DFT-r2SCAN gives Zn diffusion by exchange with a vacancy in CNTi<sub>2</sub> (I4<sub>1</sub>/amd) (ordered-alloy cell, substitutional defect at Ti as a complex with a Ti monovacancy) (remark: not checked against measurements) a vacancy–solute binding energy, positive for attraction of -0.06 eV. RPBE on r2SCAN geometries gives Sc diffusion by exchange with a vacancy in AlCTa<sub>2</sub> (P6<sub>3</sub>/mmc) (starting from Sc_Al + V_Al, lowest-energy pair with Sc moved to the Ta site) (remark: not checked against measurements; the host rearranges differently round the pair and the lone vacancy) a vacancy–solute binding energy, positive for attraction of 0.06 eV.